Calculated properties

unsupported (100) nanosheet of 6 cation layers taken from the θ polymorph of Al<sub>2</sub>O<sub>3</sub> (C2/m), indexed on a 11.8 × 2.9 × 5.6 Å cell, 2×1 cell, with 1 × (O added as a peroxide) on each face per 33 Å² cell by r2SCAN+rVV10 (remark: not checked against measurements) -> γ<sub>surf</sub> (mean of both faces, relative to the crystal and free O2 at 0 K) 1.49 J/m^2, energy relative to bulk corundum (α phase, R-3c) and isolated O<sub>2</sub> at 0 K 329.2 meV per cation, energy of the crystal that it was cut from relative to the bulk α (corundum, R-3c) phase 76.9 meV per cation, adsorption energy per O atom as peroxide, relative to the bare film and O<sub>2</sub> (negative if favorable) 0.998 eV, absolute vacuum-level difference between the two surfaces 0.00 eV, ΔIP vs. bare film (bulk VBM reference, mean of both surfaces) 0.35 eV
Zn and Zr co-doped wurtzite AlN (8.33% and 8.33% of cation sites, respectively), 0 GPa, Al<sub>40</sub>Zn<sub>4</sub>Zr<sub>4</sub>N<sub>48</sub> quasirandom supercell, single configuration by r2SCAN+rVV10 -> static dielectric constant perpendicular to c at fixed strain 8.84, κ<sub>33</sub> (static, fixed strain) 11.69